First-principles data

Calculations on a (001) slab of rock-salt titanium(III) nitride (d_slab = 6.4 Å) with DFT (PBEsol) (remark: doubtful: it includes the strain energy of another functional's geometry) yield a surface energy of 1.55 J/m2.

With DFT (PBEsol), we obtain for a (11-20) slab of HfWC in P3m1 (d_slab = 4.6 Å) a surface energy of 3.14 J/m2.

With DFT-LDA, we obtain for the (100) surface of ZrTiGeSi3 in C2 (6.5 Å film) a surface energy of 1.89 J/m2.

Calculations on a (001) slab of rutile-type zirconium(IV) oxide (d_slab = 8.1 Å) with DFT (PBE) (remark: doubtful: it includes the strain energy of another functional's geometry) yield a surface energy of 1.83 J/m2. Experiment gives ZrO2 (monoclinic, P21/c) a mean surface energy of 2.9 J/m² (surface enthalpy, hydrated surface, averaged over facets, calorimetry on nanoparticles).

Calculations on the (010) surface of Zn2Al3 in Immm (21.3 Å film) with DFT (PBEsol) yield a surface energy of 1.05 J/m2.

With SevenNet-0 (machine-learned potential), we obtain for a (010) slab of ordered Ga0.25Al0.75P0.25As0.75 in Cm (d_slab = 6.0 Å) a surface energy of 0.64 J/m2.

With r2SCAN meta-GGA, we obtain for a (100) slab of Fe2AlB2 in Cmmm (d_slab = 7.2 Å) (remark: doubtful: it includes the strain energy of another functional's geometry) a surface energy of 3.23 J/m2.

With DFT (PBEsol), we obtain for a (100) slab of ordered In0.4Al0.6P in Imm2 (d_slab = 6.0 Å) a surface energy of 0.91 J/m2.

With rev-vdW-DF2, we obtain for a (010) slab of TaNb2N3 in Amm2 (d_slab = 8.9 Å) (remark: doubtful: it includes the strain energy of another functional's geometry) a surface energy of 3.41 J/m2.

With r2SCAN meta-GGA, we obtain for the (001) surface of WMo2Si6 in C222 (13.2 Å film) (remark: doubtful: it includes the strain energy of another functional's geometry) a surface energy of 2.05 J/m2.

Calculations on the (110) surface of half-Heusler ScNiSb in F-43m (19.2 Å film) with PBEsol+U (remark: doubtful: it includes the strain energy of another functional's geometry) yield a surface energy of 1.56 J/m2.

With PET-OMat-S (machine-learned potential), we obtain for a (010) slab of CdHg2Te3 in Imm2 (d_slab = 13.8 Å) a surface energy of 0.10 J/m2.

With DFT-LDA, we obtain for the (311) surface of LiCd in Fd-3m (7.8 Å film) a surface energy of 0.95 J/m2.

With DFT (PBEsol), we obtain for the (100) surface of θ-Al2O3 in C2/m (17.2 Å film) a surface energy of 0.76 J/m2. Experiment gives Al2O3 (phase not stated) a mean surface energy of 0.905 J/m² (face).

Calculations on the (110) surface of MnZn in Pm-3m (6.2 Å film) with DFT-LDA (remark: doubtful: it includes the strain energy of another functional's geometry) yield a surface energy of 2.16 J/m2.

Calculations on the (100) surface of Ru2NiAl3 in Cmmm (4.1 Å film) with DFT (PBE) (remark: doubtful: it includes the strain energy of another functional's geometry) yield a surface energy of 2.27 J/m2.

Calculations on a (100) slab of CoNi2Si6 in I4/mmm (d_slab = 5.7 Å) with DFT (PBE) yield a surface energy of 1.50 J/m2.

With DFT (PBEsol), we obtain for a (100) slab of ordered Sn0.5Si0.5O2 in I-4 (d_slab = 13.1 Å) a surface energy of 0.72 J/m2.

With DFT-LDA, we obtain for the (001) surface of rock-salt PbSe in Fm-3m (6.2 Å film) a surface energy of 0.27 J/m2.

Calculations on a (0001) slab of hexagonal close-packed elemental lithium (d_slab = 12.7 Å) with DFT-LDA (remark: doubtful: it includes the strain energy of another functional's geometry) yield a surface energy of 0.54 J/m2.

With PW91, we obtain for a (110) slab of dreyerite (bismuth vanadium tetraoxide) (d_slab = 5.2 Å) (remark: doubtful: it includes the strain energy of another functional's geometry) a surface energy of 0.47 J/m2.

Calculations on a (010) slab of ordered In0.25Ga0.75As0.25P0.25Sb0.5 in Cm (d_slab = 6.3 Å) with r2SCAN meta-GGA (remark: doubtful: it includes the strain energy of another functional's geometry) yield a surface energy of 0.60 J/m2.

With DFT (PBEsol), we obtain for a (11-20) slab of PdAuSn2 in P-3m1 (d_slab = 8.5 Å) (remark: doubtful: it includes the strain energy of another functional's geometry) a surface energy of 0.99 J/m2.

Calculations on a (001) slab of pseudobrookite-type trititanium pentaoxide (d_slab = 14.6 Å) with SevenNet-0 (machine-learned potential) yield a surface energy of 0.94 J/m2.

Calculations on the (001) surface of TiO2(B) in C2/m (12.7 Å film) with DFT (PBEsol) (remark: doubtful: it includes the strain energy of another functional's geometry) yield a surface energy of 0.59 J/m2. In the lab, TiO2 (rutile, P42/mnm) shows a mean surface energy of 2.2 J/m² (anhydrous surface).

With r2SCAN meta-GGA, we obtain for a (100) slab of PtNiGeSi in Pmn2_1 (d_slab = 5.3 Å) (remark: doubtful: it includes the strain energy of another functional's geometry) a surface energy of 1.50 J/m2.

With r2SCAN meta-GGA, we obtain for the (110) surface of Ru2PtNi in P4mm (3.8 Å film) (remark: doubtful: it includes the strain energy of another functional's geometry) a surface energy of 2.61 J/m2.

With r2SCAN meta-GGA, we obtain for a (110) slab of GaSnTe2 in P4/mmm (d_slab = 15.2 Å) a surface energy of 0.19 J/m2.

Calculations on a (100) slab of GaAl2As3 in I-4m2 (d_slab = 8.0 Å) with DFT (PBEsol) yield a surface energy of 0.76 J/m2.

Calculations on the (100) surface of alpha-PbO2-type SnO2 in Pbcn (9.6 Å film) with DFT (PBE) yield a surface energy of 1.48 J/m2.

With DFT (PBE), we obtain for the (11-20) surface of FeNi in P-6m2 (5.0 Å film) a surface energy of 2.18 J/m2.

With DFT (PBE), we obtain for a (001) slab of copper in Fm-3m (d_slab = 10.9 Å) a surface energy of 1.44 J/m2. In the lab, Cu (Fm-3m) shows a mean surface energy of 1.7 J/m² (approximate, solid-vapour).